First-principles data

According to mBJ, the point defect Ag_Cd (site 1 of 2) in Cd1 Mg1 O3 Zn1 (space group No. 8) (x_Ag = 25%) has a total magnetic moment per cell of 1 μ_B and a maximum atom-resolved spin moment of 0.372 μ_B.
At the PBEsol level, a neutral P vacancy in InAlAsP (space group Pmm2) (32-atom cell) (remark: doubtful) shows a total magnetic moment per cell of 0.481 μ_B and a maximum atom-resolved spin moment of 0.042 μ_B.
According to PBE, the point defect V_N^{0} (next to 3 Ge) in ordered Ge1.5Si1.5N4 (space group No. 174) (28 atoms per supercell) has a total magnetic moment per cell of 1 μ_B and a maximum atom-resolved spin moment of 0.231 μ_B.
At the LDA level, the point defect Bi_Pb in Cl6 Pb1 Rb2 (space group No. 225) (1 in every 4 substituted) (remark: doubtful: the moment doesn't fit the electron count, so bands are partly filled on this k-mesh) shows a total magnetic moment per cell of 0.723 μ_B and a maximum atom-resolved spin moment of 0.105 μ_B.
According to PBE, the point defect V_Al^{0} in Al1 Ga1 O3 (space group No. 161) (40 atoms per supercell) has a total magnetic moment per cell of 2.999 μ_B and a maximum atom-resolved spin moment of 0.435 μ_B.
According to optB86b-vdW, the point defect As_O (site 5 of 7) in orthorhombic La2Ti2O7 (space group No. 36) (x_As = 7.14%) (remark: doubtful: the moment doesn't fit the electron count, so bands are partly filled on this k-mesh) has a total magnetic moment per cell of 0.501 μ_B and a maximum atom-resolved spin moment of 0.158 μ_B.
According to LDA, a neutral Na vacancy in NaPF6 (space group R-3) (32-atom cell) has a total magnetic moment per cell of 1 μ_B and a maximum atom-resolved spin moment of 0.090 μ_B.
At the PBEsol level, the point defect V_O^{0} (next to 2 Zr) in Ba2 O6 Ti1 Zr1 (space group No. 8) (30 atoms per supercell) (remark: doubtful: the moment doesn't fit the electron count, so bands are partly filled on this k-mesh) shows a total magnetic moment per cell of 1.383 μ_B and a maximum atom-resolved spin moment of 0.070 μ_B.
According to PBEsol, the point defect P_B^{0} (4-fold site) in B2 N1 P1 (space group No. 156) (36 atoms per supercell) (remark: doubtful) has a total magnetic moment per cell of 0.101 μ_B and a maximum atom-resolved spin moment of 0.013 μ_B.
According to PBE, the point defect H_i^{0} in ordered Hf0.5Ti0.5O2 (space group No. 119) (30 atoms per supercell) has a total magnetic moment per cell of 1 μ_B.
According to mBJ, the point defect Pb_Cr in Cd1 Cr2 Se4 (space group No. 141) (1 in every 8 substituted) has a total magnetic moment per cell of 20 μ_B and a maximum atom-resolved spin moment of 2.880 μ_B.
At the WC level, the point defect Sb_Al^{0} in ordered Ga0.5Al0.5Sb (space group No. 115) (32 atoms per supercell) shows a total magnetic moment per cell of 0.000 μ_B and a maximum atom-resolved spin moment of 0.000 μ_B.
According to PBE+D3(BJ), the point defect P_Se (next to 2 Sn and 1 Zr) in S2 Se2 Sn1 Zr1 (space group No. 6) (1 in every 8 substituted) (remark: doubtful) has a total magnetic moment per cell of 0.405 μ_B and a maximum atom-resolved spin moment of 0.104 μ_B.
According to LAK, the point defect Si_As (site 3 of 3) in ordered InP0.5As0.5 (space group No. 156) (x_Si = 8.33%) (remark: doubtful: the moment doesn't fit the electron count, so bands are partly filled on this k-mesh) has a total magnetic moment per cell of 0.555 μ_B and a maximum atom-resolved spin moment of 0.082 μ_B.
According to SCC-DFTB+LJ (tight binding), the point defect N_C in a sheet of C (x_N = 3.12%) (remark: doubtful) has a total magnetic moment per cell of 0.350 μ_B and a maximum atom-resolved spin moment of 0.037 μ_B.
At the PBE+U level, the point defect Ti_Sr^{0} in cubic perovskite SrTiO3 (40 atoms per supercell) shows a total magnetic moment per cell of 1.998 μ_B and a maximum atom-resolved spin moment of 1.715 μ_B.